Simulation summary

BaGa₂MgZn₂ (space group P3̄m1, trigonal) / r2SCAN meta-GGA / lattice constant a 4.399 Å / lattice constant c 7.910 Å
Ga₂In₃Sn₂ (space group C2/m, monoclinic), (100)-oriented surface, 15.3 Å film / MS0 (remark: doubtful) / density of states within about 0.2 eV of the Fermi level 0.381 states/eV per atom
As₂Sn₂Te₅ (space group P3̄m1, trigonal), substitutional I on the Te site (I_{Te}) (next to 3 As), 1 in 20 / HSE06 hybrid DFT (remark: doubtful: it includes the strain energy of another functional's geometry) / substitution energy 0.44 eV
BSe₂Ta₂ (space group R3̄m, rhombohedral), 2D sheet, 2 layers / r²SCAN+D3(BJ) / density of states within about 0.2 eV of the Fermi level 0.306 states/eV per atom
A15 SnTa₃, substitutional W on the Ta site (W_{Ta}), 1 in 24 / DFT (PBEsol) / density of states within about 0.4 eV of the Fermi level 0.952 states/eV per atom
NbSn (space group Cmcm), (001) surface, 11.1 Å film / r2SCAN meta-GGA / mean distance to the nearest neighbour 2.757 Å / distance between the film's outermost nuclei 8.962 Å / shortest distance between two atoms 2.712 Å
AlB₂P₃ (space group P3m1, trigonal), substitutional Ge on the P site (Ge_{P}) (site 4 of 6), 1 in 18 / r2SCAN meta-GGA / lattice constant a 3.371 Å / lattice constant c 17.52 Å / mean distance from the doped site to its nearest neighbour 2.032 Å / change in volume per atom -0.063 %
AlO₆ScY₂ (space group C2/m, monoclinic), substitutional S on the O site (S_{O}) (3-fold site), 1 in 36 / HSE06 hybrid DFT / lattice constant a 9.425 Å / lattice constant b 5.392 Å / lattice constant c 5.396 Å / mean distance from the doped site to its 3 nearest neighbours 2.407 Å / change in volume per atom 2.419 %
CaCdI₄ (space group C2/m, monoclinic), substitutional Se on the I site (Se_{I}) (next to 1 Ca and 2 Cd), 1 in 24 / BEEF-vdW / net spin moment of the cell 1.003 μB / largest spin moment on one atom 0.422 μB
SbTe₅ (space group P2/m, monoclinic), substitutional Sn on the Sb site (Sn_{Sb}), 1 in 4 / r2SCAN meta-GGA / substitution energy -0.31 eV
Hf2IrSi2, (100) film, about 8 Å thick (on the ordered crystal's own axes), with Ru for the outermost Ir / DFT (PBEsol) / work function 4.38 eV
SZr₂ (space group P6₃/mmc, hexagonal), substitutional Hf on the Zr site (Hf_{Zr}), 1 in 16 / PET-OMat-S (machine-learned potential) / substitution energy 0.08 eV
AlHf₃N (space group Cmcm, orthorhombic), substitutional F on the N site (F_{N}), 1 in 6 / r2SCAN meta-GGA / lattice constant a 3.326 Å / lattice constant b 11.33 Å / lattice constant c 8.869 Å / mean distance from the doped site to its 6 nearest neighbours 2.375 Å / change in volume per atom 0.586 %
Al₂CoCu (space group Fm3̄m, cubic) / EAM (force field) / lowest optical phonon at the zone centre (negative if imaginary) 161.1 cm⁻¹
BiSO (space group I4/mmm), neutral Bi vacancy, 30-atom cell, from the pure elements / r2SCAN meta-GGA / defect formation energy 3.31 eV
Zn2SiO4-V (space group Imma), Sn substituting for Si, 1 in 4 / r2SCAN meta-GGA / calculated widest gap near the Fermi level 2.060 eV / calculated gap between filled and empty levels 2.060 eV; vs experimental value: undoped Zn2SiO4 (willemite, R-3): band gap 5.4 eV
Ba3CaMg4 (space group P4/mmm), Mn substituting for Mg (9-fold site), 1 in 16 / r2SCAN meta-GGA / lattice constant a 4.253 Å / lattice constant c 17.18 Å / mean distance from the doped site to its 9 nearest neighbours 3.550 Å / change in volume per atom -0.655 %
NbNi₈Pt₃ (space group P3m1, trigonal), neutral Ni-site vacancy (V_{Ni}) (site 1 of 4), 36-atom cell, from the pure elements / BEEF-vdW (remark: doubtful: it includes the strain energy of another functional's geometry) / defect formation energy 0.70 eV
Mn₃Sn₂ (space group R3̄m, rhombohedral), (101̄1)-oriented surface, 4.5 Å film / DFT (PBEsol) (remark: not the ground state; doubtful) / mean distance to the nearest neighbour 2.474 Å / distance between the film's outermost nuclei 4.000 Å
Br₅Cs₂IZr (space group I4mm, tetragonal), substitutional Ba on the Cs site (Ba_{Cs}), 1 in 8 / SCAN+rVV10 / calculated widest gap near the Fermi level 2.545 eV / calculated gap between filled and empty levels 0.000 eV
In₃Rh₂Sc₃ (space group P6̄2m, hexagonal), (101̄0)-oriented surface, 6.4 Å film / HSE06 hybrid DFT / density of states within about 0.2 eV of the Fermi level 0.643 states/eV per atom
ZrMo2O8 (space group C2/c), Sc substituting for Zr, 1 in 4 / HSE06 hybrid DFT / calculated widest gap near the Fermi level 3.936 eV / calculated gap between filled and empty levels 0.109 eV / net spin moment of the cell 1 μB / largest spin moment on one atom 0.271 μB
Al₅Mo (space group P6₃22, hexagonal), substitutional Ag on the Mo site (Ag_{Mo}), 1 in 6 / r2SCAN meta-GGA / lattice constant a 4.873 Å / lattice constant c 8.936 Å / mean distance from the doped site to its 12 nearest neighbours 2.833 Å / change in volume per atom 1.187 %
Cu₂Ir₃RhSc₆ (space group Cm, monoclinic) / DFT (PBEsol) / energy of formation -0.78 eV/atom